Simulation summary

crystal, symmetry, case, functional, remark, result, measured
hafnium titanium vanadium nitride HfTi2VN4, Cm, with the lattice vectors of HfZr2VN4, r²SCAN, -, density of states within about 0.4 eV of the Fermi level 0.393 states/eV per atom; largest spin moment on one atom 2.029 μB, -
NbRh2 intermetallic, P63/mmc, -, r²SCAN, -, density of states within about 0.4 eV of the Fermi level 1.134 states/eV per atom, -
Co2Ag2CuNi intermetallic, C2/m, -, DFT-LDA, -, density of states within about 0.4 eV of the Fermi level 1.069 states/eV per atom; spin polarisation near the Fermi level -64.65 %; largest spin moment on one atom 1.655 μB, -
La4Ge2SSe, Cmmm, -, GGA-PBEsol, -, density of states within about 0.4 eV of the Fermi level 0.371 states/eV per atom; energy relative to the P2/m order -41.91 meV/atom, -
V2Re2Se5Te3, P3m1, -, rev-vdW-DF2, -, density of states within about 0.4 eV of the Fermi level 0.702 states/eV per atom; spin polarisation near the Fermi level -11.16 %, -
RuIrNi4Al2C, P4/mmm, +3.6% axial strain along [110] at fixed cross-section, optPBE-vdW, -, density of states within about 0.4 eV of the Fermi level 0.668 states/eV per atom, -
Zr2FeIn3 intermetallic, P63/mmc, with the lattice vectors of Zr2FeAl3, optB86b-vdW, -, density of states within about 0.4 eV of the Fermi level 0.807 states/eV per atom; spin polarisation near the Fermi level 7.11 %, -
V2CrIr9 intermetallic, P4/mmm, -, r²SCAN, doubtful: two programs disagree under PBEsol, density of states within about 0.4 eV of the Fermi level 0.654 states/eV per atom; largest spin moment on one atom 2.515 μB, -
Ni7Pd9 intermetallic, I4/mmm, -, r²SCAN, "doubtful: the run may have ended in a false, metastable or unconverged electronic or spin state", density of states within about 0.4 eV of the Fermi level 1.256 states/eV per atom; spin polarisation near the Fermi level -16.05 %; largest spin moment on one atom 1.018 μB, -
NbPdSi, Pnma, "+2.4% biaxial strain in the (010) plane, other dimensions held", GGA-PBEsol, -, "density of states within about 0.4 eV of the Fermi level 0.583 states/eV per atom; energy relative to the unstrained cell 22.82 meV/atom; mean in-plane stress, positive in tension 9.614 GPa", -
BeCu2SiTeSe3, P1, P1 order with 50% unlike pairs, r²SCAN, -, density of states within about 0.4 eV of the Fermi level 0.229 states/eV per atom, -
ZrCo2Ge3, I4/mmm, -3% biaxial strain in the (001) plane, GGA-PBEsol, -, "density of states within about 0.4 eV of the Fermi level 0.690 states/eV per atom; energy relative to the unstrained cell 20.83 meV/atom; mean in-plane stress, positive in tension -7.457 GPa", -
Cu4Sn2SeSTe4, Cm, with the lattice vectors of Cu4Ge2SeSTe4, HSE, -, density of states within about 0.4 eV of the Fermi level 0.083 states/eV per atom, -
WSn3S4Se4, Pm, -, rev-vdW-DF2, -, density of states within about 0.4 eV of the Fermi level 0.245 states/eV per atom, -
In3B4N4P3, R3m, -, MS-B86bl, -, density of states within about 0.4 eV of the Fermi level 0.123 states/eV per atom, -
Bi4S3, R-3m, on the lattice of Sb4S3, r2SCAN+D3(BJ), -, density of states within about 0.4 eV of the Fermi level 0.180 states/eV per atom, -
Nb2SSeTe2, P3m1, -, r2SCAN+SOC, -, density of states within about 0.4 eV of the Fermi level 0.728 states/eV per atom, -
TaTcIrAl intermetallic, F-43m, -, MS1, -, density of states within about 0.4 eV of the Fermi level 0.059 states/eV per atom, -
SrRuO3, Pnma, -, HSE, -, density of states within about 0.4 eV of the Fermi level 0.108 states/eV per atom; spin polarisation near the Fermi level -99.81 %; largest spin moment on one atom 1.280 μB, "ordered moment = 1.4 μB (perovskite, for Ru, neutron diffraction)"
strontium copper oxide SrCu2O3, Pmmn, at a pressure of 5 GPa, GGA-PBEsol, -, density of states within about 0.4 eV of the Fermi level 0.299 states/eV per atom, -
IrPdNi4Ge4Si2, I4mm, "+2.4% biaxial strain in (100), no Poisson relaxation", r2SCAN+rVV10+SOC, -, density of states within about 0.4 eV of the Fermi level 0.476 states/eV per atom, -
manganese chromium iron silicide Mn3Cr5Fe3Si5, R3m, -, GGA-PBEsol, "doubtful: the cells may be in different spin or electronic states, so their differences needn't come from the stated change", density of states within about 0.4 eV of the Fermi level 0.893 states/eV per atom, -
Ta2MnPd9 intermetallic, I4/mmm, "I4/mmm configuration, 56% heteroatomic pairs", GGA-PBEsol, -, density of states within about 0.4 eV of the Fermi level 0.469 states/eV per atom; spin polarisation near the Fermi level 0.63 %; largest spin moment on one atom 4.195 μB; energy relative to the P4/mmm order -8.348 meV/atom, -
molybdenum chromium antimonide MoCrSb4, Cm, -, HSE, -, density of states within about 0.4 eV of the Fermi level 0.294 states/eV per atom; largest spin moment on one atom 3.481 μB, -
copper cobalt tin telluride CuCoSnTe4, Imma, -, r²SCAN, -, density of states within about 0.4 eV of the Fermi level 0.374 states/eV per atom; shear modulus (Hill average) 28.83 GPa; Young's modulus (Hill average) 74.65 GPa; Poisson's ratio (Hill average) 0.294; longitudinal speed of sound in a polycrystal 3.811 km/s; transverse speed of sound in a polycrystal 2.057 km/s, -
VGa2 intermetallic, Fddd, -, GGA-PBEsol, -, density of states within about 0.4 eV of the Fermi level 0.782 states/eV per atom, -
C18H10F2N2O4, P-1, at a pressure of 1 GPa, vdW-DF3-opt1, -, density of states within about 0.4 eV of the Fermi level 0.080 states/eV per atom, -
Ti6MnCo, Fmmm, -, r²SCAN, -, density of states within about 0.4 eV of the Fermi level 1.155 states/eV per atom, -
Pd6AuCu2Sn3 intermetallic, Pmmm, "-2.25% biaxial strain in (010), no Poisson relaxation", DFT-LDA, -, density of states within about 0.4 eV of the Fermi level 0.436 states/eV per atom, -
strontium magnesium iridium silicide SrMg2Ir4Si4, I-42m, -, GGA-PBEsol, -, density of states within about 0.4 eV of the Fermi level 0.384 states/eV per atom, -
Mo12As3P, Fm-3, -, GGA-PBEsol, -, density of states within about 0.4 eV of the Fermi level 0.627 states/eV per atom, -
Co6Zn3Al2Ga intermetallic, Cmmm, -, HSE, -, density of states within about 0.4 eV of the Fermi level 0.292 states/eV per atom, -